Formula & System & Theory & Remark & Oxygen-17 quadrupolar coupling C_Q [MHz] & Electric field gradient asymmetry parameter \\
\hline
amorphous InGaZnO4 of low density (5.53 g/cm³) & O atom (neighbours Ga at 1.87 Å (which has 4 O), Zn at 2.02 Å (4 O), In at 2.24 Å (6 O), In at 2.50 Å (5 O); 3.08 Å from the defect) at interstitial H (charge -1; as H on metal; nearest metals Zn at 1.8 Å, In at 1.9 Å, Ga at 2.6 Å, Zn at 2.7 Å and Ga at 3.4 Å) & LAK on r2SCAN geometries & such values missed their lab check; a learned potential made the glass; usually not the lowest form at this charge & 3.07 & 0.20 \\